| Formula | Case | Functional | Remark | Result |
|---|---|---|---|---|
| O-covered TiN(111) (1 ML O in the sites the next N layer would occupy), 1/3 of the O carrying H | tetrakis(dimethylamido)hafnium adsorbed on a full inhibitor layer of 3-hexyne (bound by hexyne + H* → C6H11*; 3.1 per nm²), less one molecule per cell,, 1.62 nm² cell | rev-vdW-DF2//r2SCAN+rVV10 | not checked against measurements | molecular adsorption energy (negative if bound) -0.54 eV |
| a-HfO₂ (6.7 OH/nm²) | reaction O-H* + HfCl4 → O-HfCl3* + HCl at a full inhibitor layer of FC6H4NH2 (bound by FC6H4NH2 + OH* → C6H5NF* + H2O; 3.3 per nm²), less one molecule per cell,, 1.19 nm² cell, gas at 10 Pa | transition-state theory on HSE06-D3(BJ)//r2SCAN+rVV10 | not checked against measurements; one patch of a glass that a learned potential made; with estimated vibrations | k_B T² d ln k/dT for the reaction from the adsorbed state at 250 °C 1.79 eV; lg(k/s⁻¹) for the reaction starting from the adsorbed state, 250 °C -4.2; log10 of the backward rate constant (s⁻¹) at 250 °C 8.0; log10 of the reaction probability per impingement at T = 250 °C 0.0 |
| clean W(110) | reaction MoOCl4 → MoOCl3* + Cl* at a full inhibitor layer of aniline (bound by aniline → C6H6N* + ½ H2; 2.7 per nm²), less one molecule per cell,, 1.48 nm² cell | r2SCAN+rVV10 | not checked against measurements | reaction energy from the separated reactants to the adsorbed products -6.12 eV |
| bare Ru(0001) | reaction HfCpCl3 → Hf(C5H5)Cl2* + Cl* (HfCpCl3 = trichloro(cyclopentadienyl)hafnium) at a full inhibitor layer of bis(dimethylamino)dimethylsilane (bound by SiMe2(NMe2)2 → SiC6H17N2* + ½ H2; 1.9 per nm²), 1.57 nm² cell, gas at 10 Pa | transition-state theory on optB88-vdW//r2SCAN+rVV10 | not checked against measurements; from a constrained structure, not a true saddle; the inhibitors move aside, over an unknown barrier; the top may be a constrained point on the way into the layer; with estimated vibrations | lg(k/s⁻¹) for the reaction starting from the adsorbed state, 250 °C -0.5 |
| methylated amorphous SiO₂ with 2.8 × 10¹⁴ Si-CH₃/cm² and 1.4 × 10¹⁴ OH/cm² (SiOCH model) | reaction C2H3O2* + HCl → AcOH + Cl* at a full inhibitor layer of acetic acid (bound by AcOH + OH* → C2H3O2* + H2O; 0.7 per nm²), 1.45 nm² cell, gas at 10 Pa | transition-state theory on optB88-vdW//r2SCAN+rVV10 | r2SCAN+rVV10 missed its lab check on layers' densities and losses; a higher saddle may lie on the way; one patch of a glass that a learned potential made; the saddle covers only part of the step; the slab may have a lower form | log10 of the net rate per site in s⁻¹ at 150 °C, ignoring competing reactions -4.3; log10 of the net rate per site in s⁻¹ at 250 °C, ignoring competing reactions -3.4; log10 of the net rate per site in s⁻¹ at 350 °C, ignoring competing reactions -2.8; log10 of the net rate per site in s⁻¹ at 450 °C, ignoring competing reactions -2.4 |